Simulation summary

We ran rev-vdW-DF2 on subsurface Cl_i at the Si-terminated C49-TiSi₂(021) surface (axes a < c < b, 1.2 Cl atoms/nm², most stable site 2.37 to 4.73 Å deep) (remark: this method missed its lab check on pure metals; the real surface would probably be partly covered by its own adatoms; metastable, as a structure with a displaced host atom lies over 1 eV lower) and found that its chlorine incorporation energy for μ_Cl = E(HCl) − ½ E(H₂) (gas-phase references, negative if exothermic) is 6.08 eV and its energy relative to adsorbed Cl is 7.51 eV. We ran BEEF-vdW on rescaled rev-vdW-DF2 geometries on C at a subsurface interstitial site of FM Ni(111) (C: 2.1 at./nm², strongest-binding site ≤ 2.15 Å deep) (remark: the same calculation in rev-vdW-DF2 missed its lab check on pure metals) and found that its reaction energy for CH₄(g) → C(absorbed) + 2 H₂(g) (negative if exothermic) is 1.73 eV and its energy relative to adsorbed C is -0.49 eV.